First-principles data

HSE predicts that an O_C center in Ni3C in No. 167 (1 in 8) (remark: doubtful: it includes the strain energy of another functional's geometry) has a substitution energy of -0.6 eV. HSE gives a neutral Ba vacancy (7-fold site) in Ba2AgCu in P-1 (32-atom cell, from the pure elements) (remark: doubtful: it includes the strain energy of another functional's geometry) a ΔEf of 1.5 eV.